Calculated properties

LiFePb2O6 [R3], neutral Pb-on-Fe antisite, 40-atom cell / DFT (LDA) / electronic DOS in a window of about ±0.4 eV centered on the Fermi energy 0.260 states/eV per atom / degree of spin polarisation around EF -54.40 % / total magnetic moment per cell 3.434 Bohr magnetons / largest atomic spin magnetic moment 1.237 Bohr magnetons
Mn2BaGe2 [No. 139], Cs substituting for Ba (CsBa), 1 in 5 / AM05 / electronic DOS in a window of about ±0.4 eV centered on the Fermi energy 0.631 states/eV per atom / degree of spin polarisation around EF -38.78 % / total magnetic moment per cell 21.98 Bohr magnetons / largest atomic spin magnetic moment 2.322 Bohr magnetons
MoRu2, (0001) film, about 13 Å thick, with Co for the outermost Ru / HSE12s / calculated band gap 0.0 eV
(100) ZnNiPtTi surface [No. 119], 3.8 Å film / DFT-r2SCAN / γ_surf 2.1 J m-2
(110) Ti3Hf2CN4 surface [No. 107], 4.4 Å film / r²SCAN+SOC (remark: doubtful: it includes the strain energy of another functional's geometry) / γ_surf 1.6 J m-2
NiCu3Co [No. 8] / DFT-r2SCAN / formation energy from the elements 0.1 eV atom⁻¹
ScInN2 [Pmc21], (010) surface, 6.1 Å film / DFT-PBEsol / γ_surf 1.3 J m-2
thortveitite-type In2Ge2O7 [C2/m], Cd substituting for Ge, 1 in 6 / DFT-PBEsol / calculated E_gap (HOMO-LUMO) 0.061 eV
PtPd3Rh4O8 [No. 166] / MACE-MPA-0 (machine-learned potential) / average volume per atom 13 Å3/atom
(11-20) rhombohedral MnCoLa2O6 surface, 10.9 Å film / DFT-r2SCAN / valence band maximum below the vacuum level 5.0 eV
(110) Zn2PdHf surface [No. 216], 4.4 Å film / DFT-r2SCAN / electronic DOS in a window of about ±0.2 eV centered on the Fermi energy 0.621 states/eV per atom
Ga2SiSe [No. 122] / PET-OMat-S (machine-learned potential) / lowest Γ-point phonon frequency excluding acoustic modes (imaginary reported as negative) 76.56 cm⁻¹